Simulation summary

compound & case & method & remark & result \\
\hline
*CH$_{3}$CHO + *O → *CH$_{3}$CO + *OH on W(110) & - & harmonic transition-state theory on optB88-vdW//rev-vdW-DF2 & the same calculation in rev-vdW-DF2 missed its lab check on barriers & log10 of the forward rate constant in s⁻¹ (200 °C, per site at unit coverages) -3.0; log10 of the forward rate constant in s⁻¹ (300 °C, per site at unit coverages) -0.1; log10 of the forward rate constant in s⁻¹ (400 °C, per site at unit coverages) 1.9; log10 of the backward rate constant in s⁻¹ (300 °C, per site at unit coverages) 4.9 \\
wurtzite AlN with Gd on 16.7% of the cation sites & (0001) film at -2% biaxial strain, one quasi-random Al40Gd8N48 cell, uniform polarization reversal through the layered hexagonal structure & HSE06 on r2SCAN+rVV10 geometries & 4f levels left out & calculated band gap (at the transition state) 3.58 eV \\
a Si vacancy near the interface of SiO2 on Si0.75Ge0.25(001) strained to Si & 4.8 Å into the Si0.75Ge0.25 from interface 2, at a site bonded to 1 Ge + 3 Si & DFT (r2SCAN) & one site in one model; one charge is only metastable; a nearby site is lower; a lower state of another sort isn't counted; includes a wider rearrangement of the stack; the same calculation in HSE06 missed its lab check & transition level above valence band of Si0.75Ge0.25 (-1/-2) 0.69 eV \\
the gas-phase reaction NiCp(allyl) → Ni(allyl) + Cp & - & a collision-limit estimate on ωB97M(2)//PBE0-D3(BJ) & not checked against measurements; far from the other functionals & log10 of an upper bound on the high-pressure rate constant in s⁻¹ (200 °C) -33.0; log10 of an upper bound on the high-pressure rate constant in s⁻¹ (300 °C) -23.7; log10 of an upper bound on the high-pressure rate constant in s⁻¹ (400 °C) -17.1 \\